First-principles data

rVV10 gives CrFe5Tl2 (space group I4/mmm) (remark: doubtful: it includes the strain energy of another functional's geometry) an E_form of 0.5 eV per atom.
r²SCAN predicts that Au8Al (space group C2/m) (remark: doubtful: it includes the strain energy of another functional's geometry) has an E_form of -0.1 eV per atom.
PBE+U predicts that LuGd3Mn2Ga6 (space group C2/m) has an E_form of -0.5 eV per atom.
GAM gives Sr3V2Se7 (space group I4/mmm) an E_form of -0.8 eV per atom.
r²SCAN gives Co2PtAl3 (space group P4/mmm) an E_form of -0.7 eV per atom.
LDA predicts that Zr2Ta2Ge3 (space group C2/m) (remark: doubtful: it includes the strain energy of another functional's geometry) has an E_form of -0.4 eV per atom.
r2SCAN+D3(BJ) gives InGeS3 (space group C2/m) an E_form of -0.5 eV per atom.
PBEsol predicts that CuIn5 (space group P4/mmm) has an E_form of 0.0 eV per atom.